vdW-DF2 predicts that a (001) film of GeTe2 (about 12 Å thick) has an electron affinity of 5.20 eV.
r2SCAN+D3(BJ)-ATM predicts that a nanosheet of 1T-calcium iodide (4-layer) has an electron affinity of 2.76 eV.
HISS gives the (110) surface of Al2SiS in I-42d (11.7 Å film) an electron affinity of 4.27 eV.
WC gives a (0001) slab of hexagonal YH$_{3}$O$_{3}$ in P6$_{3}$/m (film thickness 8.7 Å) an electron affinity of 1.41 eV.
HISS+SOC predicts that a (11$\bar{2}$0) slab of ZrMo$_{2}$SiC$_{4}$ in P3m1 (film thickness 3.4 Å) (remark: doubtful) has an electron affinity of 3.45 eV.
r2SCAN gives the (11-20) surface of In2Al2N3P in P3m1 (5.1 Å film) an electron affinity of 4.18 eV.
r2SCAN+rVV10 gives a (1 1 0) slab of post-perovskite NaCoF$_{3}$ (film thickness 8.5 Å) an electron affinity of 3.61 eV.
WC predicts that a (0 1 0) slab of BaAuBiSe$_{3}$ in P2$_{1}$/m (film thickness 4.2 Å) (remark: doubtful: the cells may differ in a second way, such as a distortion that only some of them made, so their differences needn't come from the stated change) has an electron affinity of 3.06 eV.
HSE06 predicts that a (0 1 0) slab of Zn$_{2}$SnSiN$_{4}$ in Pmn2$_{1}$ (film thickness 11.2 Å) has an electron affinity of 3.38 eV.
HSE06+D3 predicts that a sheet of RhSbSe4 in C2/m (2 layers) has an electron affinity of 4.83 eV.
r2SCAN+D4 predicts that a (11$\bar{2}$0) slab of CuInO$_{3}$ in R3m (film thickness 10.2 Å) (remark: doubtful: the cells may differ in a second way, such as a distortion that only some of them made, so their differences needn't come from the stated change) has an electron affinity of 5.72 eV.
r2SCAN gives a (1 1 0) slab of chalcopyrite ZnSiSb$_{2}$ (film thickness 6.4 Å) an electron affinity of 4.93 eV.